{"formula": "TiHf2SrBa2O9", "sg": "Cmmm", "xc": "MACE-MPA-0 (machine-learned potential)", "Hill shear modulus [GPa]": 97.52, "Young's modulus (Voigt–Reuss–Hill average) [GPa]": 243.8, "maximum phonon frequency at Γ (simulation cell) [cm^-1]": 770.6, "VRH Poisson's ratio": 0.250, "longitudinal wave velocity of the polycrystalline aggregate [km/s]": 6.380, "aggregate shear-wave velocity VS [km/s]": 3.683}
{"formula": "ScTlS2", "sg": "P63/mmc", "case": "Sn substituting for Sc, 12.5% Sn", "xc": "PBEsol", "remark": "doubtful: the moment doesn't fit the electron count, so bands are partly filled on this k-mesh", "total spin magnetic moment of the cell [Bohr magnetons]": 0.598, "maximum local spin moment [Bohr magnetons]": 0.147}